Calculated properties

[r2SCAN] SmPdSb [P63/mmc]: mean Bader charge (Sm) = 1.65 e, mean Bader charge (Pd) = -0.88 e, mean Bader charge (Sb) = -0.77 e
[r2SCAN+rVV10] EuAl2Cl8 [P2/c]: mean Bader charge (Eu) = 1.61 e, mean Bader charge (Al) = 2.46 e, mean Bader charge (Cl) = -0.82 e
[r2SCAN] Ti3SnB [Pm-3m]: mean Bader charge (Ti) = 1.26 e, mean Bader charge (Sn) = -1.52 e, mean Bader charge (B) = -2.27 e
[r2SCAN] ScHfInGa [P4mm]: mean Bader charge (Sc) = 1.26 e, mean Bader charge (Hf) = 0.88 e, mean Bader charge (In) = -0.92 e, mean Bader charge (Ga) = -1.22 e
[r2SCAN] BaGaF6 [R-3m]: mean Bader charge (Ba) = 1.78 e, mean Bader charge (Ga) = 2.20 e, mean Bader charge (F) = -0.66 e
[r2SCAN+rVV10] SrThP2S8 [P42/mbc]: mean Bader charge (Sr) = 1.59 e, mean Bader charge (Th) = 2.40 e, mean Bader charge (P) = 1.64 e, mean Bader charge (S) = -0.91 e
[r2SCAN+rVV10] TlBi3O4Cl2 [Amm2]: mean Bader charge (Tl) = 0.74 e, mean Bader charge (Bi) = 1.89 e, mean Bader charge (O) = -1.22 e, mean Bader charge (Cl) = -0.76 e
[r2SCAN] Mg8In5Ga [I-4]: mean Bader charge (Mg) = 1.39 e, mean Bader charge (In) = -1.86 e, mean Bader charge (Ga) = -1.79 e
[r2SCAN] In7Ga4 [P-6m2]: mean Bader charge (In) = 0.14 e, mean Bader charge (Ga) = -0.24 e
[r2SCAN+rVV10] EuYbInS4 [Pnma]: mean Bader charge (Eu) = 1.73 e, mean Bader charge (Yb) = 1.80 e, mean Bader charge (In) = 1.33 e, mean Bader charge (S) = -1.21 e
[r2SCAN+U] Sr5Co2F16 [Ccce]: mean Bader charge (Sr) = 1.74 e, mean Bader charge (Co) = 2.00 e, mean Bader charge (F) = -0.79 e
[r2SCAN+rVV10] Cs3Ag2I7 [I4/mmm]: mean Bader charge (Cs) = 0.83 e, mean Bader charge (Ag) = 0.42 e, mean Bader charge (I) = -0.48 e
[r2SCAN] Sc5Pt4Al [P4/mmm]: mean Bader charge (Sc) = 1.62 e, mean Bader charge (Pt) = -1.77 e, mean Bader charge (Al) = -1.04 e
[r2SCAN+rVV10] RbMgAcCl6 [P-31c]: mean Bader charge (Rb) = 0.88 e, mean Bader charge (Mg) = 1.74 e, mean Bader charge (Ac) = 2.27 e, mean Bader charge (Cl) = -0.82 e
[r2SCAN] HfZr5P6 [C2/m]: mean Bader charge (Hf) = 1.83 e, mean Bader charge (Zr) = 1.74 e, mean Bader charge (P) = -1.76 e
[r2SCAN] Pr2Ru3Ge5 [Ibam]: mean Bader charge (Pr) = 1.56 e, mean Bader charge (Ru) = -0.67 e, mean Bader charge (Ge) = -0.22 e
[r2SCAN] CrNb3S6 [P6322]: mean Bader charge (Cr) = 1.34 e, mean Bader charge (Nb) = 1.54 e, mean Bader charge (S) = -0.99 e
[r2SCAN] Sr2PtCuGa4 [Amm2]: mean Bader charge (Sr) = 1.36 e, mean Bader charge (Pt) = -1.48 e, mean Bader charge (Cu) = -0.63 e, mean Bader charge (Ga) = -0.15 e
[r2SCAN+rVV10] TaOF3 [P42/mnm]: mean Bader charge (Ta) = 3.18 e, mean Bader charge (O) = -1.18 e, mean Bader charge (F) = -0.67 e
[r2SCAN] YPtSi2 [Immm]: mean Bader charge (Y) = 1.73 e, mean Bader charge (Pt) = -2.01 e, mean Bader charge (Si) = 0.14 e
[r2SCAN+U] MnIn(BF4)2 [P-3m1]: mean Bader charge (Mn) = 1.41 e, mean Bader charge (In) = 0.50 e, mean Bader charge (B) = 2.52 e, mean Bader charge (F) = -0.87 e
[r2SCAN] Sr4GeN4 [C2/c]: mean Bader charge (Sr) = 1.41 e, mean Bader charge (Ge) = 1.79 e, mean Bader charge (N) = -1.86 e
[r2SCAN+U] CsPuVCl6 [P312]: mean Bader charge (Cs) = 0.91 e, mean Bader charge (Pu) = 2.07 e, mean Bader charge (V) = 1.46 e, mean Bader charge (Cl) = -0.74 e
[r2SCAN+rVV10] Ge2S5 [P-1]: mean Bader charge (Ge) = 1.37 e, mean Bader charge (S) = -0.55 e